Computed values

[DFT (r2SCAN)] CoSi2 (Fm-3m), (111) cleavage through a layer of substitutional Ru on Co sites, fluorite-type structure, 2.05 Ru per nm² (1 per 4 primitive surface cells), charge-neutral cell, cleaved between atomic planes 1.53 Å apart, Si-terminated on both sides: traction (at a rigid opening of 0.25 Å) = 26.5 GPa, traction (at a rigid opening of 0.41 Å) = 29.5 GPa, traction (at a rigid opening of 0.45 Å) = 29.4 GPa, traction (at a rigid opening of 0.65 Å) = 26.5 GPa, traction (at a rigid opening of 0.9 Å) = 20.5 GPa, traction (at a rigid opening of 1.4 Å) = 8.68 GPa
[DFT (r2SCAN)] Cu (Fm-3m), cleavage through a sheet of interstitial O in the (100) plane, 3.92 O per nm² or 1 per 4 primitive cells of the plane, neutral cell, cut between atomic planes 1.79 Å apart: traction (at a rigid opening of 2.2 Å) = 3.06 GPa
[DFT (r2SCAN)] InN (P63mc), cleavage on the (10-10) plane, wurtzite structure, cut between atomic planes 2.05 Å apart, with In and N outermost on both sides: traction (at a rigid opening of 0.15 Å) = 15.8 GPa, traction (at a rigid opening of 0.3 Å) = 23.0 GPa, traction (at a rigid opening of 0.45 Å) = 25.1 GPa, traction (at a rigid opening of 0.6 Å) = 24.5 GPa, traction (at a rigid opening of 0.8 Å) = 21.7 GPa, traction (at a rigid opening of 1.05 Å) = 17.1 GPa
[DFT (r2SCAN)] KTaO3 (Pm-3m), mode I cleavage on (100), cubic perovskite phase, separation between atomic layers spaced 2.00 Å, K/O outer layer on one fracture face and Ta/O outer layer on the other: traction (at a rigid opening of 1.4 Å) = 12.7 GPa, traction (at a rigid opening of 1.9 Å) = 6.08 GPa, traction (at a rigid opening of 2.6 Å) = 2.24 GPa, traction (at a rigid opening of 3.6 Å) = 0.64 GPa
[DFT (r2SCAN)] CuBe (Pm-3m), cleavage on the (211) plane, cut between atomic planes 1.09 Å apart, with Cu and Be outermost on both sides: traction (at a rigid opening of 1.4 Å) = 18.4 GPa, traction (at a rigid opening of 1.9 Å) = 10.5 GPa, traction (at a rigid opening of 2.6 Å) = 4.03 GPa, traction (at a rigid opening of 3.6 Å) = 1.06 GPa
[DFT (r2SCAN)] TiN (Fm-3m), (100) cleavage through a layer of substitutional C on N sites, C sheet, 2.79 per nm² or 1 per 4 primitive cells of the plane, charge-balanced cell, separation between atomic planes 2.12 Å apart, outermost atoms Ti and N on either side: traction (at a rigid opening of 0.25 Å) = 30.1 GPa, traction (at a rigid opening of 0.38 Å) = 32.6 GPa, traction (at a rigid opening of 0.45 Å) = 32.2 GPa, traction (at a rigid opening of 0.65 Å) = 28.1 GPa, traction (at a rigid opening of 0.9 Å) = 20.3 GPa, traction (at a rigid opening of 1.4 Å) = 8.78 GPa
[DFT (r2SCAN)] Re (P63/mmc), mode I cleavage on (0001), interlayer spacing 2.23 Å at the cleavage plane (remark: in r2SCAN the structure is unstable, or nearly so, even before it's strained): traction (at a rigid opening of 0.15 Å) = 24.4 GPa, traction (at a rigid opening of 0.3 Å) = 37.9 GPa, traction (at a rigid opening of 0.45 Å) = 43.5 GPa, traction (at a rigid opening of 0.54 Å) = 44.3 GPa, traction (at a rigid opening of 0.6 Å) = 44.0 GPa, traction (at a rigid opening of 0.8 Å) = 39.9 GPa